formula	space group	theory	result
BaRh₄B	P6/mmm, No. 191	r²SCAN	average QTAIM charge of Ba 1.22 e; average QTAIM charge of Rh -0.31 e; average QTAIM charge of B 0.01 e
C15HF11N2O2	Cmc21	r²SCAN+rVV10	average QTAIM charge of C 0.81 e; average QTAIM charge of H 0.16 e; average QTAIM charge of O -1.18 e; average QTAIM charge of N -1.28 e; average QTAIM charge of F -0.66 e
neodymium antimonide (NdSb)	P4/mmm, No. 123	r²SCAN+rVV10	average QTAIM charge of Nd 1.29 e; average QTAIM charge of Sb -1.29 e
ZrMn₄Pt₁₅	P4/mmm, No. 123	r²SCAN	average QTAIM charge of Zr 1.95 e; average QTAIM charge of Mn 1.12 e; average QTAIM charge of Pt -0.43 e
Li₄MnHfO₆	C2, No. 5	r²SCAN+U	average QTAIM charge of Li 0.90 e; average QTAIM charge of Mn 1.96 e; average QTAIM charge of Hf 2.64 e; average QTAIM charge of O -1.37 e
ZrAu₄	I4/m, No. 87	r²SCAN	average QTAIM charge of Zr 1.86 e; average QTAIM charge of Au -0.47 e
Ba3CaCuSi6O17	Ama2	r²SCAN+U	average QTAIM charge of Ba 1.68 e; average QTAIM charge of Ca 1.63 e; average QTAIM charge of Cu 1.24 e; average QTAIM charge of Si 3.32 e; average QTAIM charge of O -1.64 e
Sn₃TeSe₆	P2₁/m, No. 11	r²SCAN+rVV10	average QTAIM charge of Sn 1.07 e; average QTAIM charge of Te 0.78 e; average QTAIM charge of Se -0.66 e
Gd₆BCl₁₂	R3̄, No. 148	r²SCAN+rVV10	average QTAIM charge of Gd 1.86 e; average QTAIM charge of B -2.28 e; average QTAIM charge of Cl -0.74 e
PrFe₂Ge₂	I4/mmm, No. 139	r²SCAN	average QTAIM charge of Pr 1.50 e; average QTAIM charge of Fe 0.19 e; average QTAIM charge of Ge -0.94 e
Mn2Ir9Zn	P4/mmm	r²SCAN	average QTAIM charge of Mn 1.03 e; average QTAIM charge of Ir -0.31 e; average QTAIM charge of Zn 0.73 e
V₄Ru₃Pt₂	C2/m, No. 12	r²SCAN	average QTAIM charge of V 1.11 e; average QTAIM charge of Ru -0.64 e; average QTAIM charge of Pt -1.26 e
CaAuGa3	I4mm	r²SCAN	average QTAIM charge of Ca 1.43 e; average QTAIM charge of Au -1.29 e; average QTAIM charge of Ga -0.05 e
Sr₃Au₂Zn₄	C2/m, No. 12	r²SCAN	average QTAIM charge of Sr 1.39 e; average QTAIM charge of Au -1.32 e; average QTAIM charge of Zn -0.38 e
CsCdP₃O₉	Pnma, No. 62	r²SCAN	average QTAIM charge of Cs 0.92 e; average QTAIM charge of Cd 1.52 e; average QTAIM charge of P 3.86 e; average QTAIM charge of O -1.56 e
La4SbSe2S	Imma	r²SCAN+rVV10	average QTAIM charge of La 1.56 e; average QTAIM charge of Sb -1.69 e; average QTAIM charge of Se -1.50 e; average QTAIM charge of S -1.57 e
C₁₇H₁₂N₂O	P1̄, No. 2	r²SCAN+rVV10	average QTAIM charge of C 0.16 e; average QTAIM charge of H 0.07 e; average QTAIM charge of O -1.14 e; average QTAIM charge of N -1.26 e
Pt₅Cu₃	P1, No. 1	r²SCAN	average QTAIM charge of Pt -0.24 e; average QTAIM charge of Cu 0.39 e
C₁₀H₈N₆Se₂Zn	C2/c, No. 15	r²SCAN+rVV10	average QTAIM charge of Zn 1.32 e; average QTAIM charge of C 0.37 e; average QTAIM charge of N -0.99 e; average QTAIM charge of H 0.12 e; average QTAIM charge of Se 0.01 e
Zr₄Al₁₁Si	Pmmm, No. 47	r²SCAN	average QTAIM charge of Zr 0.86 e; average QTAIM charge of Al -0.17 e; average QTAIM charge of Si -1.56 e
TmRh₂Si₂	I4/mmm, No. 139	r²SCAN	average QTAIM charge of Tm 1.72 e; average QTAIM charge of Rh -1.11 e; average QTAIM charge of Si 0.25 e
Hf₂CuAuGa₂	P3m1, No. 156	r²SCAN	average QTAIM charge of Hf 1.61 e; average QTAIM charge of Cu -0.66 e; average QTAIM charge of Au -1.65 e; average QTAIM charge of Ga -0.45 e
LiRaBiSe3	P21/m	r²SCAN+rVV10	average QTAIM charge of Li 0.87 e; average QTAIM charge of Ra 1.50 e; average QTAIM charge of Bi 1.19 e; average QTAIM charge of Se -1.18 e
Mg₅PdAg₂	Pbam, No. 55	r²SCAN	average QTAIM charge of Mg 1.47 e; average QTAIM charge of Pd -2.83 e; average QTAIM charge of Ag -2.26 e